Computed values

According to r2SCAN+rVV10, Hf0.5Zr0.5O2 (polar orthorhombic Pca2₁) doped with Zn on 3.12% of the cation sublattice and charge-balanced by vacancies on 1.56% of O sites (film orientation (001), +2% biaxial strain, single quasi-random Zr16Hf15ZnO63 supercell, lowest unconstrained path located for switching 32 formula units) has a volume per cation site (TS) of 34.61 Å3 and a calculated energy gap (at the transition state) of 4.0 eV.
At the r2SCAN+rVV10 level, polar orthorhombic (Pca21) Hf0.5Zr0.5O2 with Sr on 6.25% of the cation sites and W on 6.25% of the cation sites (stress-free, one quasi-random Hf14Zr14Sr2W2O64 cell, uniform polarization reversal with the polar and spacer layers swapping roles) shows a volume per cation site (TS) of 34.23 Å3 and a calculated energy gap (at the transition state) of 3.0 eV.
At the r2SCAN+rVV10 level, zinc blende GaN co-doped with 4.17% Li and 4.17% Nb on the cation sites (zero stress, one Ga44Li2Nb2N48 special quasirandom structure (SQS)) shows a volume per cation site of 22.89 Å3.
According to r2SCAN+rVV10, polar orthorhombic (Pca21) HfO2 with Ti on 6.25% of the cation sites ((111) film at -2% biaxial strain, one quasi-random Hf30Ti2O64 cell, uniform polarization reversal with the polar and spacer layers swapping roles) has a volume per cation site (TS) of 33.39 Å3 and a calculated energy gap (at the transition state) of 3.7 eV.
According to r2SCAN+rVV10, (Li, Ta) co-doped layered hexagonal GaN with 4.17% Li and 4.17% Ta on the cation sites, layers held flat (zero stress, one Ga44Li2Ta2N48 special quasirandom structure (SQS)) has a volume per cation site of 22.32 Å3 and a c/a of 1.419.
According to r2SCAN+rVV10, antipolar o-Hf0.5Zr0.5O2 (Pbca) with Sn substituted at 6.25% of the cation sites (in-plane cell vectors of the polar phase's (111) plane scaled by -2% biaxial strain, own orientation of lowest energy, one special quasi-random Hf15Zr15Sn2O64 cell) has a volume per cation site of 32.56 Å3 and a mean biaxial stress (tension positive) of -7.6 GPa.
According to r2SCAN+rVV10, polar orthorhombic (Pca21) Hf0.25Zr0.75O2 with Si on 6.25% of the cation sites (stress-free, one quasi-random Zr23Hf7Si2O64 cell) (remark: a more distorted form of the stress-free polar phase is lower) has a volume per cation site of 33.54 Å3 and a mean polar displacement of the anions from their fluorite sites of 0.212 Å.
According to r2SCAN+rVV10, Mg-Hf co-doped wurtzite AlN with 16.7% Mg and 16.7% Hf on the cation sites ((0001) layer under equibiaxial strain of 0%, one Al32Mg8Hf8N48 special quasi-random cell, domain-wall-free polarity inversion through the h-BN-like layered structure) has a volume per cation site (TS) of 20.45 Å3, a ratio of lattice constants c/a at the transition state of 1.394 and a calculated energy gap (at the transition state) of 1.2 eV.
At the r2SCAN+rVV10 level, wurtzite AlN with Mg on 16.7% of the cation sites and Si on 16.7% of the cation sites ((0001) film at +3% biaxial strain, one quasi-random Al32Mg8Si8N48 cell, uniform polarization reversal through the layered hexagonal structure) shows a volume per cation site (TS) of 19.02 Å3, a ratio of lattice constants c/a at the transition state of 1.328 and a calculated energy gap (at the transition state) of 3.5 eV.
According to r2SCAN+rVV10, HfO2 (polar orthorhombic Pca2₁) doped with Gd on 6.25% of the cation sublattice and charge-balanced by vacancies on 1.56% of O sites (biaxially strained (-1%) (111) film, single Hf30Gd2O63 SQS, coherent polarization reversal by exchange of the polar and nonpolar spacer layers) (remark: 4f levels left out) has a volume per cation site (TS) of 33.26 Å3 and a calculated energy gap (at the transition state) of 4.2 eV.
According to r2SCAN+rVV10, Y-doped zinc-blende ZnO (8.33% of cation sites) with 4.17% compensating cation vacancies (zero stress, one Zn42Y4O48 special quasirandom structure (SQS)) has a volume per cation site of 23.44 Å3.
At the r2SCAN+rVV10 level, polar orthorhombic (Pca21) Hf0.5Zr0.5O2 with Ti on 12.5% of the cation sites ((111) film at 0% biaxial strain, one quasi-random Hf14Zr14Ti4O64 cell, uniform polarization reversal through the tetragonal structure) (remark: the tetragonal structure is distorted) shows a volume per cation site (TS) of 33.34 Å3 and a calculated energy gap (at the transition state) of 3.4 eV.
At the r2SCAN+rVV10 level, w-ZnS:Cd with Cd at 4.17% of cation sites (zero stress, one Zn46Cd2S48 special quasirandom structure (SQS)) shows a volume per cation site of 39.16 Å3, a c/a of 1.642 and a mean dimensionless internal parameter, u of 0.3740.
At the r2SCAN+rVV10 level, the polar Pca2₁ phase of ZrO2 with 6.25 cat.% La and 6.25 cat.% Ta (film orientation (001), 0% biaxial strain, single quasi-random Zr28La2Ta2O64 supercell, lowest unconstrained path located for switching 32 formula units) shows a volume per cation site (TS) of 34.63 Å3 and a calculated energy gap (at the transition state) of 4.2 eV.
According to r2SCAN+rVV10, antipolar orthorhombic Pbca ZrO2 with a sodium cation fraction of 6.25% and a compensating oxygen-vacancy concentration of 4.69% of O sites (zero stress, one Zr30Na2O61 special quasirandom structure (SQS)) has a volume per cation site of 33.90 Å3.
According to r2SCAN+rVV10, the polar Pca2₁ phase of Hf0.5Zr0.5O2 with 6.25 cat.% Y and 3.12 cat.% W (fully relaxed, one Zr15Hf14Y2WO64 SQS, uniform shift-across (SA) switching path through Pbcm, O passing through the cation planes) has a volume per cation site (TS) of 32.94 Å3 and a calculated energy gap (at the transition state) of 2.9 eV.